DFT results

Calculations on a Cl atom (bonded to Si of the surface) of reacted SiMe3Cl (split into C3H8Si (on N and Si), H (on N) and Cl (on Si)) on beta-Si3N4 (0001) (clean surface) (coverage 0.67 per nm²) with PBEsol ΔSCF on r2SCAN+rVV10 geometries (remark: not checked against measurements; the surface is metastable, as it has a lower form; other products may be lower) yield a core-level Cl 2p3/2 binding-energy shift (relative to Cl bonded to Si in gaseous SiMe3Cl) of -0.50 eV.